adsorbed oxygen on a single-layer Al skin on W(110) (slab strained by -4.9%) / PET-MAD (a learned potential) / O adsorption energy at 1/4 ML coverage -5.15 eV / incremental adsorption energy of O from 1/4 to 1/2 ML coverage -4.89 eV / energy of adsorption of additional oxygen from 1/2 up to 1 monolayer coverage -5.87 eV / vertical vibrational frequency of oxygen at a coverage of 1/4 monolayer 409 cm^-1
O* on strained Rh(111) (ε = +1.5%) / HSE06 (our DFT code, free layers: 2, layers: 4) / O adsorption energy at 1/4 ML coverage -2.06 eV / incremental adsorption energy of O from 1/4 to 1/2 ML coverage -1.72 eV / energy of adsorption of additional oxygen from 1/2 up to 1 monolayer coverage -1.23 eV / work-function change Δφ at 1/4 monolayer 0.92 eV
O* on strained Pt(111) (ε = -2.5%) / BEEF-vdW (Quantum ESPRESSO, free layers: 2, k points: 12, layers: 4) / O adsorption energy at 1/4 ML coverage -0.752 eV / incremental adsorption energy of O from 1/4 to 1/2 ML coverage -0.294 eV / energy of adsorption of additional oxygen from 1/2 up to 1 monolayer coverage 1.15 eV / vertical vibrational frequency of oxygen at a coverage of 1/4 monolayer 459 cm^-1
O* on strained Th(111) (ε = -2.5%) / PET-MAD (a learned potential) / O adsorption energy at 1/4 ML coverage -6.15 eV / incremental adsorption energy of O from 1/4 to 1/2 ML coverage -6.30 eV / energy of adsorption of additional oxygen from 1/2 up to 1 monolayer coverage -6.25 eV / vertical vibrational frequency of oxygen at a coverage of 1/4 monolayer 364 cm^-1